First-principles data

| Formula | Symmetry | Case | Theory | Density of electronic states g(E) within roughly 0.2 eV on either side of the Fermi level [states/eV per atom] |
|---|---|---|---|---|
| hexagonal ScCu$_3$Ga$_2$ | P6$_3$/mmc, No. 194 | (10-10) face, film 7.2 angstroms in thickness | LDA | 0.523 |